DFT results

| Compound | Functional | Valence band lineup (ZnGeP₂ measured from MgSe₂) [eV] | Conduction band lineup (ZnGeP₂ measured from MgSe₂) [eV] |
|---|---|---|---|
| I-42d ZnGeP2(110) on Pa-3 MgSe2(100) | r2SCAN+rVV10 with HSE06 band edges | 0.509 | -0.289 |